First-principles data

rVV10 run on BP [P-6m2, no. 187], -2% [1-100] uniaxial strain finished: E_strained − E_unstrained = 7.768 meV atom⁻¹, σ (uniaxial, tension positive) = -7.497 GPa
optPBE-vdW run on VMn3Ge2C2 [P3m1, no. 156] finished: net magnetic moment μ = 0.7 μB/atom
hybrid DFT (HSE06) run on Mg2NiN2 [C2/m, no. 12] finished: mean atomic volume = 12 Å³ per atom
hybrid DFT (HSE06) run on Ca3STe2 [P-3m1, no. 164], with the lattice vectors of Sr3STe2 finished: calculated minimum direct energy gap = 2.791 eV